Simulation summary

When the reaction O-H* + HfCp(NMe2)3 → O-Hf(C5H5)(NMe2)2* + HNMe2 (HfCp(NMe2)3 = (cyclopentadienyl)tris(dimethylamido)hafnium) at a full inhibitor layer of butyltrihydroxysilane (bound by Si(nBu)(OH)3 + H* → SiC4H11O2* + H2O; 2.8 per nm²), less one molecule per cell, on amorphous SiO2 surface bearing 4.1 OH groups per nm² (simulation cell cross-section 1.45 nm²) is calculated with r²SCAN+rVV10 (remark: not checked against measurements; one patch of a glass that a learned potential made; the slab has a lower form), the energy of the transition state with respect to the separated reactants is -1.17 eV, the ΔETS, inhibited minus uninhibited surface, each at its best site is 0.42 eV, the reaction energy with the products still adsorbed, referenced to the separated reactants is -1.83 eV and the overall energy change of reaction from isolated reactants to isolated products is -1.00 eV.